Simulation summary

DFT-r2SCAN gives triclinic HfZrTiTeS5 in P1 (remark: doubtful: it includes the strain energy of another functional's geometry) an E_form of -1.6 eV per atom.

HSE12 gives NaAlSiSe4 in I-4 (on the lattice of AgAlSiSe4) a theoretical E_g^dir of 4.194 eV.

DFT-PBEsol gives TiHfMoC3 in Imm2 (remark: without LO-TO splitting) a highest Γ-point phonon frequency of 680 cm^-1.

DFT-r2SCAN predicts that monoclinic Ga2AlB3N2Sb4 in Cm (remark: without LO-TO splitting) has a highest Γ-point phonon frequency of 1160 cm^-1.